First-principles data

amorphous In-Ga-Zn oxide (In:Ga:Zn = 2:3:1), In atom (neighbours O at 2.11, 2.12, 2.17, 2.27 and 2.30 Å; H at 1.98 Å; nearest metal In at 3.18 Å; 1.97 Å from the defect) at an O vacancy holding one H (charge +1; as H on metal; the missing O was bonded to 3 In; nearest metals In at 2.0 Å, In at 2.1 Å, In at 2.4 Å, Ga at 3.1 Å and Zn at 3.3 Å)
functional: HSE06 ΔSCF on r²SCAN geometries
remark: not checked against measurements; a learned potential made the glass; without the cell's charged background, about 0.2 eV higher per unit of positive charge
indium 3d core-level binding energy minus its mean value in the film without defects: 0.00 eV